Calculated properties

polar orthorhombic (Pca21) ZrO2 with Ba on 3.12% of the cation sites and Ta on 6.25% of the cation sites, stress-free, one quasi-random Zr29Ta2BaO64 cell / r2SCAN+rVV10 (remark: not checked against measurements) / orientationally averaged ε$_∞$: 5.09
additional tin atom in the amorphous SiO$_2$ matrix, charge 0, mean over cells' lowest sites / PBEsol on r2SCAN geometries (remark: not checked against measurements; a learned potential made the glass) / formation energy with μ_Sn = E(bulk Sn): 2.55 eV / incorporation energy relative to an isolated Sn atom: -1.02 eV
bare NiSi(010), in the setting Pnma, whose b is the shortest axis, C atom (in CH3; bonded to 3 H, and to Si of the surface; one of 2 alike) of reacted InMe3 (split into CH3In (on Ni and Si) and 2 × CH3 (on Si)), coverage 0.89 per nm² / r2SCAN on r2SCAN+rVV10 geometries (remark: the thin slab distorts; the surface is metastable, as it has a lower form; other products may be lower) / initial-state Bader charge of C (no core hole): -0.73 e / Bader charge of C with the core hole (hole charge included): -1.41 e / adsorbate Bader electron gain in the core-hole state (overstates charge transfer): 0.44
Mo(CH$_3$C(O)CHC(CH$_2$)O)* on Mo(111) / r2SCAN+rVV10//rev-vdW-DF2 (remark: the same calculation in rev-vdW-DF2 missed its lab check) / ΔE$_{form}$ (ref. Mo(s), CH$_4$(g), H$_2$O(g), H$_2$(g)): 2.89 eV
gas-phase dissociative ionization e⁻ + HfCl3(OiPr) → HfCl2(OiPr)⁺ + Cl + 2 e⁻ / r2SCAN-D4//ωB97X-D3(BJ) (remark: not checked against measurements) / thermodynamic energy threshold E$_{thr}$ at 0 K: 12.27 eV
amorphous InGaZnO4, Ga atom (bonded to 4 O; 3.88 Å from the defect) at interstitial H (charge -1; as H on metal; nearest metals Zn at 1.7 Å, Zn at 1.7 Å, Ga at 2.8 Å, Zn at 3.4 Å and Ga at 3.5 Å) / r²SCAN (remark: not checked against measurements; a learned potential made the glass; usually not the lowest form at this charge; includes a lasting rearrangement of the glass; without the cell's charged background, about 0.2 eV higher per unit of positive charge; with the core hole its sign may differ) / initial-state Ga 1s binding energy relative to the average for gallium in the defect-free film: -0.11 eV / initial-state Ga 1s core-level binding energy shift relative to the same atom in the defect-free structure: 0.05 eV
adsorbed SiI$_4$ on Si-terminated CoSi$_2$(111) / RPBE//rev-vdW-DF2 (remark: the same calculation in rev-vdW-DF2 missed its lab check) / surface binding energy of the adsorbate, E$_b$ (negative if bound): 0.32 eV / energy of formation from HI(g), SiH$_4$(g) and H$_2$(g): -2.00 eV
SiGe (F-43m) with N on 3.7% of the Si sites (8.7×10²⁰ cm⁻³), ordered alloy, periodic array of neutral dopants, at the undoped r2SCAN lattice, no spin-orbit coupling / HSE06 on r2SCAN geometries (remark: not checked against measurements) / doping-induced valence band edge shift (aligned at the host cores): -0.050 eV / unfolded spectral weight of the valence band maximum: 94 % / N character of the VBM: 1.6 % / conduction-band shift ΔE$_c$ relative to the undoped crystal, aligned at the host cores: -0.016 eV / band-unfolding weight of the CBM state: 93 % / N share of the CB edge: 2.9 %
CoSi (cobalt monosilicide) (space group #198), free-standing [110] nanowire (d = 1 nm), 46 atoms per repeat, as Co23Si23 / RPBE on rescaled r2SCAN geometries (remark: a lower magnetic state may have been missed) / maximum atomic magnetic moment: 1.30 Bohr magnetons / algebraically smallest magnetic moment on any atom (largest moment defined as positive): -0.50 Bohr magnetons / sum of local magnetic moments per 46-atom cell: 7.88 Bohr magnetons
the aqueous cleavage of the Si-Si bond of SiH2(OH)-Si(SiH3)2GeH3 (a cluster model of SiGe) by OH⁻, 3 further explicit waters, etchant at 1 mol/L, associative path / ωB97M-V/C-PCM//B3LYP-D4 (remark: this method missed its lab check; the change with temperature is unreliable) / decadic logarithm of the Eyring–Polanyi rate per bond in s⁻¹ at 80 °C with etchant at 1 mol dm⁻³: 5.3
OH on S's site in free-standing monolayer 1T-ZrS2 / r2SCAN+rVV10 + SOC (remark: a shallow level, mostly set by the cell's size; depends on the cell's size; such values missed their lab check) / (+/0) CTL above the VBM: 1.31 eV / (+/0) CTL below the CBM: 0.19 eV / defect level ε(+1/0) with respect to the vacuum level: -5.45 eV
gaseous Si(iBu)Cl3⁺, doublet, cation of: trichloro(isobutyl)silane / ωB97X-D3(BJ) / q$_{Hirshfeld}$(Si): 0.42 e / Hirshfeld charge on the isobutyl ligand: 0.51 e / Hirshfeld partial charge on each chlorine atom: 0.02 e / integrated spin density on the Si atom (Hirshfeld partitioning): 0.14 / Hirshfeld spin population on the isobutyl ligand: 0.68 / spin population (Hirshfeld) of each chlorine atom: 0.06